Computed values

Q: What does PBEsol give for the neutral In vacancy (V(In)) (11-fold site) in Ag2In3 in P-3m1 (30-atom cell) (remark: doubtful)?
A: The density of states N(E) averaged over approximately E_F ± 0.4 eV is 0.360 states/eV per atom.

Task: estimate the PBE result for an isolated sheet of BiSbI6 (remark: doubtful: it includes the strain energy of another functional's geometry).
Answer: alloy formation energy referenced to the corresponding BiI3 and SbI3 sheets 0.124 meV/atom

Q: What does PBEsol give for a (010)-oriented surface of CaF2 (calcium difluoride) in Pnma (7.1 Å film)?
A: The electron affinity (EA) is 1.20 eV.

Q: What does PBE give for a (11-20)-oriented slab of LiPt (about 8 Å thick)?
A: The density of states N(E) averaged over approximately E_F ± 0.2 eV is 0.533 states/eV per atom.

Q: What does LDA give for the (11-20) surface of NbSi2C3 in P3m1 (9.4 Å film) (remark: doubtful: it includes the strain energy of another functional's geometry)?
A: The surface formation energy is 2.40 J m⁻².

Q: What does PBE0@PBE give for the (001) surface of SiGe in C2/m (10.2 Å film, hydrogen-capped)?
A: The ionisation energy is 5.54 eV.

Task: estimate the PBE result for Cu substituting for Ni (8-fold site) in IrCo2Ni3Al6 in Fmmm (1 in 6).
Answer: energy of substitution 0.87 eV

Task: estimate the MEAM (force field) result for MnFe6 in C2/m.
Answer: atomic volume 11.9 Å³/atom

Q: What does PW91 give for Ca2OsH6 in Fm-3m?
A: The atomic volume is 10.5 Å³/atom.

Q: What does PBE+D3(BJ) give for a sheet of 1T-SnSe2 in P-3m1 (2 layers)?
A: The ionisation energy is 5.94 eV.

Q: What does SevenNet-l3i5 (machine-learned potential) give for an isolated sheet of Pt2TeS3 (remark: doubtful: the cell and its end members may not have kept one structure)?
A: The alloy formation energy referenced to the corresponding PtTe2 and PtS2 sheets is 25.74 meV/atom.

Task: estimate the vdW-DF-C09 result for TiTaNi4 in F-43m.
Answer: density of states N(E) averaged over approximately E_F ± 0.4 eV 1.281 states/eV per atom and largest single-site spin moment (m_max) 0.001 μB